First-principles data

Task: estimate the ωB97M-V/SMD//B3LYP-D4 with no outer waters result for the aqueous species SnCl(OH)$_{5}$²⁻ (octahedral, singlet).
Answer: IAO net charge q(Sn) 1.82 e, intrinsic atomic orbital (IAO) partial charge of the Cl ligand -0.64 e, IAO group charge averaged over the hydroxide ligands -0.64 e and IAO charge on the most positive H 0.374 e

Q: What does ωB97M-V/SMD//B3LYP-D4 with no outer waters give for aqueous [SnCl3(OH)3]²⁻ (octahedral, singlet)?
A: The IAO net charge q(Sn) is 1.62 e, the mean q$_{IAO}$ per Cl ligand is -0.60 e, the IAO group charge averaged over the hydroxide ligands is -0.60 e and the IAO charge on the most positive H is 0.379 e.